Computed values

DFT-r2SCAN gives L12 Pt3Hf a plasma frequency of 2.35 eV, a rms Fermi velocity of 8.30 ×10⁵ m/s and a resistivity times mean free path of 80.3 ×10⁻¹⁶ Ω m².

DFT-r2SCAN gives In2RuZr6 (space group P-62m, #189) a bulk modulus of 104 GPa.

DFT-HSE06 gives InCoBa2O5 (space group P21, #4) a theoretical band gap of 3.28 eV.

r2SCAN+U predicts that KMnCl3 (space group Pnma) has a bulk over shear modulus of 1.88, a longitudinal sound speed of 3.95 km/s, a transverse sound speed of 2.20 km/s, a mean sound speed of 2.45 km/s, a Debye temperature of 251 K and a minimum lattice thermal conductivity of 0.55 W/(m K).